First-principles data

Compound, Space group, System, Theory, Remark, Result
"reaction Si(SiH₃)₃-SiH₃ + HF₂⁻ (Si-Si cleavage, aqueous, Si cluster model)", -, "3 further explicit waters, etchant at 1 mol/L, associative path", ωB97M-V/SMD//B3LYP-D4, this method missed its lab check, "Gibbs free energy barrier at 25 °C (largest rise from the reactants or any preceding minimum) 129.9 kJ mol⁻¹; log10(k_Eyring/s⁻¹) per bond at 25 °C with 1 mol/L etchant -10.0; log_10 of the second-order transition-state theory rate constant per bond in M⁻¹ s⁻¹ (25 °C, dilute limit) -10.0"
non-crystalline In–Ga–Zn oxide with [In]:[Ga]:[Zn] = 1:3:2, -, "O atom (bonded to 1 Ga and 2 Zn; 3.19 Å from the defect) at an O vacancy holding one H (charge +1; as H on metal; the missing O was bonded to 1 In, 1 Ga and 2 Zn; nearest metals Ga at 1.8 Å, Zn at 1.9 Å, In at 2.4 Å, Zn at 2.6 Å and Ga at 3.6 Å)", HSE06 on r²SCAN geometries, such values missed their lab check; a learned potential made the glass, C_Q(¹⁷O) 4.53 MHz
the gas-phase ion-pair formation e⁻ + NHSiMe3 → (CH3)2SiNH⁺ + CH3⁻ + e⁻, -, parent molecule: trimethylsilylaminyl radical, B2GP-PLYP-D3(BJ)//ωB97X-D3(BJ), not checked against measurements, thermodynamic threshold (T = 0 K) 10.02 eV
wurtzite Al₀.₇₅Sc₀.₂₅N containing 16.7 at.% lanthanum relative to total cations, -, "(0001) film at -2% biaxial strain, one quasi-random Al28Sc12La8N48 cell", PBEsol, not checked against measurements, open-circuit longitudinal sound velocity along the c axis 7.63 km/s
4H-SiC, #186, "Na substituting for Si (Na_Si), on the 2a site with 4 C neighbours at a mean 1.88 Å", DD-RSH-CAM, -, "nearest-neighbor Na-C distance (charge state +1) 2.22 angstrom; off-center distance of the Na dopant, charge state +1 0.04 angstrom; nearest-neighbor Na-C distance (charge state 0) 2.20 angstrom; off-center distance of the Na dopant, charge state 0 0.06 angstrom; nearest-neighbor Na-C distance (charge state -1) 2.18 angstrom; off-center distance of the Na dopant, charge state -1 0.09 angstrom"
single interstitial Ti atom in a-W₂C, -, "relaxed from the largest voids, mean over sites", r2SCAN, a learned potential made the glass, electrons lost by Ti at the lowest-barrier hop's transition state (Bader analysis) 1.34 e; volume assigned to titanium by Bader partitioning at the transition state of the lowest-activation-energy hop 8.9 Å3; Ti magnetic moment at the saddle point of the easiest hop 0.0 μ_B; nearest-neighbor distance of Ti at the saddle point of the lowest-barrier hop 2.08 angstrom
amorphous WSi₂ with one W atom replaced by Al, -, mean over sites, r2SCAN, a learned potential made the glass, "net Bader charge of Al 1.95 e; atomic volume of Al from Bader analysis 6.1 Å3; magnetic moment of the aluminum atom, m(Al) 0.0 μ_B; minimum interatomic distance to Al 2.52 angstrom"
beta-Ga₂O₃, -, "C substituting for O (C_O), threefold (two tetrahedral Ga neighbors) O site, neutral, C relaxed off the site, averaged over directions", r²SCAN + T-matrix and Boltzmann transport, this method missed its lab check, "κ_lat(300 K) at a defect concentration of 1×10¹⁷ cm⁻³ 18.7 W/m-K; lattice thermal conductivity at 300 K for a defect concentration of 1 × 10¹⁸ cm⁻³ 18.7 W/m-K; κL at 300 K with 1 × 10¹⁹ defects/cm³ 18.5 W/m-K; κ_latt(300 K) at a defect concentration of 1×10²⁰ cm⁻³ 16.6 W/m-K; κph (T = 300 K, n_def = 1 × 10²¹ cm⁻³) 11.0 W/m-K"
cubic BN, -, "C substituting for B (C_B), neutral, 1 unpaired electron, 1e20 defects/cm³, 300 K, relaxation-time approximation", HSE06 (partly with r²SCAN force constants) + T-matrix and Boltzmann transport, the same calculation in r2SCAN missed its lab check; leaves out scattering by the defect's spin or reorientation, 50% accumulation frequency of the lattice thermal conductivity 8.6 THz; MFP below which phonons contribute 50% of the lattice thermal conductivity 410 nm
pristine (010) facet of Pnma NiSi (smallest lattice constant b), -, "C atom (bonded to H and 2 C, and to Ni of the surface) of intact adsorbed acetylacetone (enol), coverage 0.89 per nm²", RPBE ΔSCF on r²SCAN+rVV10 geometries, "its lab check passed, but had no case like this; the thin slab distorts; the surface is metastable, as it has a lower form", C 1s XPS peak position on a Fermi-referenced binding-energy scale calibrated with one measured line 284.69 eV
β-Si₃N₄(0001) termination carrying 6.0 NH₂ + 6.0 NH per nm², -, "surface N atom (bonded to 2 H and Si, and to Al of the adsorbate; donating an H bond to N; 0.1 Å above the adsorbate-free surface's top heavy atom) beside intact adsorbed Al(NMe2)3, coverage 0.67 per nm²", r²SCAN ΔSCF on r²SCAN+rVV10 geometries, "its lab check passed, but had no case like this", "N 1s XPS peak position on a binding-energy scale zeroed at the adsorbate-free surface's vacuum level and calibrated with one measured line 402.94 eV; ΔEB(N 1s) relative to the substrate line 2.52 eV; N 1s XPS shift due to initial-state effects, measured from the substrate's own peak 1.80 eV; final-state relaxation term in BE(N 1s) − BE(substrate N 1s) 0.72 eV"
reaction Cu(hfac)* + H* → Cu* + Hhfac* on Cu(111), -, "Hhfac: hexafluoroacetylacetone (enol), hfac: hexafluoroacetylacetonate", harmonic transition-state theory on rev-vdW-DF2, "this method missed its lab check on barriers; the saddle has no imaginary mode on a rigid slab; the saddle is only one stage's, and another may be higher; DFT didn't follow the whole path", "lg(kf/s⁻¹) at 200 °C, site-normalised, unit coverages -1.0; lg(kf/s⁻¹) at 300 °C, site-normalised, unit coverages 1.3; lg(kf/s⁻¹) at 400 °C, site-normalised, unit coverages 2.9; log10 of the reverse rate constant in s⁻¹ at 300 °C, per site at unit coverages 8.0"
"MoO₂ adsorbate on Mo₃Si(110), Si-terminated", -, -, rev-vdW-DF2, -, adsorption-induced change in zero-point energy 0.05 eV; net atoms-in-molecules (AIM) charge of the adsorbate -1.47 e; work function change upon adsorption at one adsorbate per 1.35 nm² 0.20 eV; ω_max of the adsorbate (harmonic) 619 cm^-1
bare Mo(110) slab, -, "Cl atom (in Cl3Mo; bonded to Mo, and to 3 Mo of the surface) of the adsorbed product of the step MoCl4* → MoCl3* + Cl* (earlier: MoCl5 dissociates at its bond to Cl), coverage 0.89 per nm²", PBEsol ΔSCF on r²SCAN+rVV10 geometries, not checked against measurements; the product may have lower forms, ΔBE(Cl 2p3/2) vs. Cl bonded to H in HCl(g) (adsorbate-free surface work function Φ added) -3.04 eV
the reaction chd* → cyclo[CH2CHCHCHCHCH]* + H* on Ru(10-11), -, "chd: 1,3-cyclohexadiene", optB88-vdW//rev-vdW-DF2, the same calculation in rev-vdW-DF2 missed its lab check; the top lies below the separated reactants or products, activation energy from the adsorbed reactant -0.07 eV; ETS relative to the gas-phase reactant -2.56 eV
C₂H₂(ads) → CHC(ads) + H(ads) on the Co(0001) surface, -, -, rev-vdW-DF2, this method missed its lab check, activation energy from the adsorbed reactant 0.93 eV; ETS relative to the gas-phase reactant -2.00 eV
H/Si(110), -, "reaction SnCl4(g) + H* → SnCl3* + HCl(g) (exchange with a surface group; the two bonds swap partners) at a surface Si atom, 1.25 nm² cell", HSE06-D3(BJ)//r²SCAN+rVV10 with a CCSD(T) cluster correction, not checked against measurements, "reactant adsorption energy (negative if bound) -0.42 eV; E(separated products) − E(separated reactants) -0.20 eV; product-complex energy relative to the separated reactants (products adsorbed, not yet desorbed) -0.45 eV; energy cost of desorbing the gaseous product from the surface 0.25 eV"
"a 3-atom Ir cluster on Ge(100)-(2×1), with one H on each dimer atom", -, "lowest form found, including any reaction with the surface", r²SCAN+rVV10, "it reacts with the surface, and a lower structure may well be missing", d_min(Ir-Ir) in the cluster 2.71 angstrom; shortest adsorbate–H(surface) distance 1.56 angstrom; Bader net charge on the supported cluster (positive = electron-deficient) -1.07 e; net spin magnetisation of the cluster by Hirshfeld partitioning 0.3 μ_B; cluster–substrate binding energy excluding the relaxation of the detached cluster (positive = bound) 12.24 eV
step in which adsorbed WOCl₄ and adsorbed SiCl₃ react to give adsorbed WOCl₃ and adsorbed SiCl₄ on Si-terminated tetragonal WSi₂(112), -, -, optB88-vdW//rev-vdW-DF2, "the same calculation in rev-vdW-DF2 missed its lab check; a lower path, on which other bonds change too, may exist; the barrier may be far too high, as the path may not begin at the reactant's lowest pose; further bonds break past the saddle", ΔE‡ from the separately adsorbed reactants 2.53 eV
Pt in place of one Ir atom 4.4 Å below the Al/Ir-terminated IrAl(110) surface, -, -, r²SCAN+rVV10 on rescaled rev-vdW-DF2 geometries, the same calculation in rev-vdW-DF2 missed its lab check on pure metals, reaction energy ΔE for host + Pt(s) → Pt-substituted host + Ir(s) 0.30 eV
zinc-blende Ge₀.₅Si₀.₅, -, Ag substituting for Ge (Ag_Ge), DD-RSH-CAM, -, "nearest-neighbor Ag-Si distance (charge state -2) 2.35 angstrom; off-center distance of the Ag dopant, charge state -2 0.02 angstrom"
non-crystalline In–Ga–Zn oxide with [In]:[Ga]:[Zn] = 2:1:3, -, "In atom (with a share of the trapped electrons; neighbours O at 2.17, 2.20, 2.38 and 2.52 Å; nearest metal Zn at 2.80 Å; 1.74 Å from the defect) at an O vacancy (charge 0; the missing O was bonded to 1 In, 1 Ga and 2 Zn; nearest metals Zn at 1.7 Å, In at 1.7 Å, Ga at 2.0 Å, Zn at 2.4 Å and Zn at 3.5 Å)", LAK on r²SCAN geometries, "such values missed their lab check, which had only other elements; a learned potential made the glass; it may ionize in a larger cell; includes a lasting rearrangement of the glass", ¹¹⁵In quadrupole coupling C_Q (eQV_zz/h) -367 MHz; quadrupolar asymmetry parameter ηQ 0.49
Ruddlesden-Popper Ca3Zr2O7, -, "(001) film at -2% biaxial strain, space group Cmc21, the ideal Ruddlesden-Popper cell's axes a ≤ b", LDA, not checked against measurements, a 3.907 angstrom; unit-cell edge length b 3.907 angstrom; unit cell parameter c 19.852 angstrom; V/f.u. 151.48 Å3; mean interoctahedral B–X–B bond angle 144.0 °
amorphous MoO3 with 4.1 OH per nm² (a model of molybdenum's native oxide), -, "reaction O-H* + Ru(acac)2(CO)2 → O-Ru(acac)(CO)2* + Hacac (Ru(acac)2(CO)2 = bis(acetylacetonato)dicarbonylruthenium), 1.46 nm² cell", r²SCAN+rVV10, not checked against measurements; one patch of a glass that a learned potential made, E(separated products) − E(separated reactants) -0.58 eV
free-standing (101) slab of tetragonal (P42/nmc) HfO₂ with 6 cation layers, -, "indexed on a 3.6 × 3.6 × 5.2 Å cell, 1×2 cell, bare, doped with 1 Si for Hf per 89 Å² cell, dopants in the outermost cation layer", r²SCAN+rVV10, not checked against measurements; the doped film is only metastable; the k-mesh can miss a band edge, ionisation energy I for the face near the dopant sites 7.14 eV; ionization potential on the side away from the dopants 6.52 eV; electron affinity of the surface near the dopants 2.93 eV; electron affinity Eea of the film face away from the dopants 2.31 eV; calculated energy band gap (counting any surface states) 4.21 eV
"S-substituted amorphous HfO₂ (5.0 O/nm² replaced, initially bare surface)", -, 1.20 nm² cell, r²SCAN+rVV10, "a rebuilt layer, which a real surface needn't reach; one patch of a glass that a learned potential made", number of back bonds broken in the simulation cell 3
"tetragonal (P42/nmc) HfO₂ with Si on 12.5% of the cation sites, the dopants occupying adjacent cation planes in turn, normal to the c axis of the polar phase", -, "stress-free, Hf28Si4O64 cell", PBEsol, "not checked against measurements; the tetragonal cell is distorted, and is tetragonal only on average", shortest lattice parameter of the pseudocubic cell 4.994 angstrom; median of the three pseudocubic lattice parameters 4.996 angstrom; longest cell edge in the pseudocubic setting 5.209 angstrom
gallium nitride (GaN), -, "Ru in an interstitial position (Ruᵢ), net spin 1 μB at charge +1 and 0 μB at charge 0, in a metastable form at charge 0", HSE06, one charge is never the lowest (negative U); one charge would lose its carrier to a band; such energies were too low in their lab check, vertical absorption energy for exciting an electron from the defect at charge 0 to the conduction band 1.22 eV; vertical emission energy for radiative capture of a hole by the defect in charge state 0 1.99 eV
iridium bromide (IrBr₃), #12, -, RPBE//rev-vdW-DF2, not checked against measurements; has imaginary modes, enthalpy of formation at 298 K from solid Ir and Br₂ gas at 1 bar (harmonic approximation) -0.233 eV per atom
gas-phase oxidative addition of SiH₂Cl₂ to Ru(CH₂CHCH₂)₂ to form RuH(CH₂CHCH₂)₂(SiHCl₂), -, -, ωB97M-V//ωB97X-D3(BJ), -, Eckart tunneling coefficient of the highest-lying transition state at 100 °C 1; Eckart tunneling coefficient of the highest-lying transition state at 200 °C 1; Eckart tunneling coefficient of the highest-lying transition state at 300 °C 1; Eckart tunneling coefficient of the highest-lying transition state at 400 °C 1
2H-WSe2, P63/mmc, Sc on W's site, r²SCAN+rVV10 with HSE06 band edges, such peaks were too low in GaN; this method missed its lab check on levels, emission maximum assuming radiative electron capture by a center of charge 0 1.04 eV
first transition state in the aqueous cleavage of the Si-Ge bond of Si(GeH3)(OH)2-GeH3 (a cluster model of SiGe) by OH⁻ with N(CH3)4⁺, -, "3 further explicit waters, etchant at 1 mol/L, its parts already together, associative path; at this point: Si-O forms", ωB97M-V/SMD//B3LYP-D4, -, Wiberg bond order (WBO) of the silicon–germanium bond to the leaving group 0.85; q_IAO(central Si) 1.19 e; IAO partial charge of the leaving germanium atom 0.10 e; Si-O WBO (bond being formed) 0.17